Crystal; System; Theory; Remark; Segregation energy relative to the middle of the film (negative if favorable) [eV per N]
Pca2_1 ZrO2 (010) slab in vacuum (6 cation layers); polar axis c, 2×1 cell, bare, doped with 2 N for O and 1 O vacancy per 54 Å² cell, dopants in the outermost cation layer; r²SCAN on r²SCAN+rVV10 geometries; "the same calculation in r2SCAN+rVV10 missed its lab check; includes a rearrangement of a face with the dopants in the middle"; -0.058